PBEsol+DMFT gives KRuO$_3$ (P2$_1$/c) (biaxially strained by +1% in the (001) plane, cell otherwise fixed) a largest local d moment surviving at long times in the paramagnet of 0.684 μB and a maximum equal-time d-shell moment of 1.571 μB.
PBEsol+DMFT gives BaAuRhP$_2$ (I$\bar{4}$m2) a largest local d moment surviving at long times in the paramagnet of 0.110 μB, a maximum equal-time d-shell moment of 1.187 μB and a quasiparticle mass enhancement factor m*/m$_b$ of 1.064.
PBEsol+DMFT predicts that Ni$_2$CoAuSe$_8$ (C2/m) has a largest local d moment surviving at long times in the paramagnet of 0.087 μB, a maximum equal-time d-shell moment of 1.341 μB and a quasiparticle mass enhancement factor m*/m$_b$ of 1.119.
PBEsol+DMFT predicts that Mn4P3 (C2/m) (at 6 GPa) has a largest local d moment surviving at long times in the paramagnet of 1.984 μB and a maximum equal-time d-shell moment of 2.604 μB.